DFT results

O vacancy with added H near the interface of SiO2 on the polar faces of 4H-SiC, depth 3.1 Å from interface 1 into amorphous SiO2, 4H-SiC Si face (0001)
functional: HISS
remark: one site in one model; one charge is only metastable; the passivant doesn't stay bonded at the defect; the same calculation in HSE06 missed its lab check
transition level above valence band of 4H-SiC (+2/+1): -0.80 eV